AlN, calcium–zirconium complex (Ca_Al–Zr_Al), charge +1, spin 1/2, about C1 symmetry, nucleus: Ca with 5 N at 2.16 to 2.76 Å, part of the defect, 2.19 Å from the atom with the most spin; r²SCAN on HSE06 geometries (remark: the sign means little, as η is near 1); ⁴³Ca quadrupolar coupling constant C_Q: 2.72 MHz
monoclinic HfO2, calcium–silicon complex (Ca_Hf–Si_Hf), charge -1, spin 1/2, about C1 symmetry, nucleus: Ca with 7 O at 2.19 to 2.78 Å, part of the defect, 2.78 Å from the atom with the most spin; r²SCAN on HSE06 geometries (remark: this charge is never the stable one); ⁴³Ca quadrupolar coupling constant C_Q: -6.04 MHz; Voronoi atomic spin population ρ: 0.004 electrons